DFT results

| crystal | symmetry | case | theory | cell volume per atom [Å³ per atom] |
|---|---|---|---|---|
| monoclinic Sc2AgNaS4 | C2/m, #12 | under 1 GPa pressure | GGA-PBE | 19.7 |